alpha-Al2O3 in R-3c, Hf on Al's site, charge 0, spin 1/2, about C3 symmetry, nucleus: Hf with 6 O at 2.02 to 2.17 Å, part of the defect and with the most spin | r²SCAN on HSE06 geometries (remark: hardly checked against measurements for such a metal; the orbital term is left out, and may be large; the isotropic part lacks core polarization) | isotropic component of the ¹⁷⁷Hf hyperfine tensor 117 MHz | axial part (A∥ − A_iso)/2 of the ¹⁷⁷Hf hyperfine tensor 16.0 MHz
monoclinic-phase WO₃(001) with no adsorbates, reaction SiMe3(NMe2) → SiMe3* + NMe2* (dissociative adsorption), 1.08 nm² supercell | rev-vdW-DF2//r²SCAN+rVV10 (remark: r2SCAN+rVV10 missed its lab check on barriers; the path was followed in a higher electronic state) | activation energy from the adsorbed state 1.50 eV | TS energy vs. separated reactants 0.86 eV | effective energy barrier (largest climb from any state to any later state on the path) 1.50 eV
HfO₂ (hafnium oxide) in Pca2₁, #29, nearest-neighbor Al_Hf–V_O pair, ground-state structure at each charge state q | HSE06 (remark: not checked against measurements) | acceptor ionization energy (0/-) 4.42 eV | pressure coefficient of the energy separation from the VBM up to the (0/-1) level 6 meV/GPa | d(E_C − E_T)/dp, 0/-1 level 3 meV/GPa
gaseous HfI(NMe2)3, name: tris(dimethylamido)iodohafnium | binary-encounter-Bethe (BEB) theory on Hartree-Fock orbitals with an ωB97M-V threshold (remark: not checked against measurements; Hartree-Fock's electronic state may differ from DFT's) | electron-impact total ionization cross section (TICS) at 10 eV 0.969 Å² | electron-impact total ionization cross section (TICS) at 12 eV 2.94 Å² | electron-impact total ionization cross section (TICS) at 15 eV 6.32 Å² | electron-impact total ionization cross section (TICS) at 20 eV 13.1 Å² | electron-impact total ionization cross section (TICS) at 30 eV 23.0 Å² | electron-impact total ionization cross section (TICS) at 50 eV 30.9 Å²
BaSnO₃ in its perovskite form, (001) film at 0% biaxial strain, space group Pm-3m | r²SCAN+rVV10 (remark: not checked against measurements) | energy cost of straining the stress-free cell 0.0 meV per formula unit | average in-plane stress σ_avg (> 0 for tension) 0.0 GPa
C-substituted SiGe (F-43m, 3.12% C occupancy on the Si site, 7.3×10²⁰ cm⁻³), ordered alloy phase, periodic dopants in the neutral charge state, undoped r2SCAN lattice vectors, spin-orbit effects omitted | r2SCAN (remark: not checked against measurements) | conduction band velocity normalized to the undoped band's at the level one electron per dopant would reach (corrected for the dopant array's band folding) 0.90 | spectral weight of the unfolded conduction band at the hypothetical E_F for n = N_dopant 74 % | relative C weight in conduction-band states at the one-electron-per-dopant filling level 5.0 % | projected weight of the undoped conduction band on the atom to be replaced, at the level one electron per dopant would reach 1.5 %
H interstitial in an Pt(111)/amorphous HfO₂/Pt(111) stack, 1.9 Å from the terminating plane of the electrode at interface 1, density per area 9.9×10¹³ cm⁻² | LAK (remark: one site in one model; run without spin) | Bader charge transfer from defect to electrode, in electrons gained by the electrode 0.46 | Bader effective charge of the H atom (negative = electrons gained) 0.56 e
a-InGaO (In:Ga = 1:2), Ga atom (bonded to 5 O; 3.18 Å from the defect) at an O vacancy holding two H (charge 0; as two H on metals; the missing O was bonded to 1 In and 2 Ga; nearest metals Ga at 1.9 Å, In at 2.4 Å, In at 3.1 Å, Ga at 3.3 Å and Ga at 3.4 Å) | HSE06 on r²SCAN geometries (remark: such values missed their lab check; a learned potential made the glass; includes a lasting rearrangement of the glass) | quadrupole interaction constant C_Q of the ⁷¹Ga nucleus -19.6 MHz
B3 AlP, point defect Ni_Al | HSE06 (remark: less sure for a partly filled d or f shell; this method missed its lab check) | acceptor ionization energy (0/-) 0.78 eV | E_CBM - E(0/-) 1.50 eV
dissociative electron attachment to gas-phase Si₃Cl₈ yielding SiCl₃SiCl₂SiCl₂⁻ + Cl, parent molecule: octachlorotrisilane | PBE0-D3(BJ)//ωB97X-D3(BJ) (remark: not checked against measurements) | thermochemical threshold E_th(0 K) 1.33 eV
gaseous Ti(NMe2)3, name: tris(dimethylamido)titanium | binary-encounter-Bethe (BEB) theory on Hartree-Fock orbitals with an ωB97M-V threshold (remark: not checked against measurements; Hartree-Fock's electronic state may differ from DFT's) | electron-impact total ionization cross section (TICS) at 8 eV 0.390 Å² | electron-impact total ionization cross section (TICS) at 10 eV 1.03 Å² | electron-impact total ionization cross section (TICS) at 12 eV 2.10 Å² | electron-impact total ionization cross section (TICS) at 15 eV 4.34 Å² | electron-impact total ionization cross section (TICS) at 20 eV 9.87 Å² | electron-impact total ionization cross section (TICS) at 30 eV 18.3 Å²
the gas-phase dissociative electron attachment e⁻ + ZrCl(OH) → ZrCl⁻ + OH | PBE0-D3(BJ)//ωB97X-D3(BJ) (remark: not checked against measurements; a ground state's spin is unsure) | thermochemical threshold E_th(0 K) 4.56 eV